Computed values

Compound & Case & Method & Remark & E$_{bind}$ for N$_{\mathrm{O}}^{+4}$ + Sc$_{\mathrm{Hf}}^{-1}$ -> (N$_{\mathrm{O}}$–Sc$_{\mathrm{Hf}}$)$^{+3}$ (> 0 is attractive) [eV] \\
\hline
monoclinic hafnia & Sc–N complex (Sc$_{\mathrm{Hf}}$–N$_{\mathrm{O}}$) & HSE06 & N_O–Sc_Hf(+3) has rearranged away from the named sites & 1.46 \\